Simulation summary

HSE06 run on beta-Si3N4 in P63/m, Ti on Si's site next to interstitial H, charge -2, spin 1/2, about Cs symmetry, nucleus: Si with 4 N at 1.63 to 1.76 Å, 3.02 Å from the atom with the most spin, mean of 2 alike finished: ∫(ρ↑ − ρ↓) dV over the atom's Voronoi cell = 0.008 electrons, Np↑ − Np↓ in the atom's PAW sphere = 0.002 electrons, Nd↑ − Nd↓ in the atom's PAW sphere = 0.002 electrons
DD-PBE0 on HSE06 geometries run on 3C-SiC in F-43m, vacancy of Si, 3C polytype, charge -1, spin 3/2, about Td symmetry, nucleus: Si with 4 C at 1.88 to 1.89 Å, 4.65 Å from the atom with the most spin, mean of 12 alike finished: ∫(ρ↑ − ρ↓) dV over the atom's Voronoi cell = 0.005 electrons